DFT results

Crystal, Space group, Method, Interband ε2 averaged over 800–2500 nm
Mo₂Zn₉Al₃, "P3̄m1, trigonal", r2SCAN meta-GGA, 13
Ru₂RhGa₃, "Cmmm, orthorhombic", r2SCAN meta-GGA, 16
ScTaCoRu, "P4mm, tetragonal", r2SCAN meta-GGA, 15
LiIrAl₂, "Fm3̄m, cubic", r2SCAN meta-GGA, 20
TaVMn₂, "P4/mmm, tetragonal", r2SCAN meta-GGA, 24
Ti5TaCo4, P4/mmm, r2SCAN meta-GGA, 32
SrCr₂P₂, "I4/mmm, tetragonal", r2SCAN meta-GGA, 16
Ca₂LaRuC₄, "C2/m, monoclinic", r2SCAN meta-GGA, 12
NaCl-type InSe, -, r2SCAN meta-GGA, 0.00
LaMgNiGa₂, "Imm2, orthorhombic", r2SCAN meta-GGA, 35
HfZn2, P-62m, r2SCAN meta-GGA, 42
La₂Pt₃CuSi₄, "P4̄m2, tetragonal", r2SCAN meta-GGA, 27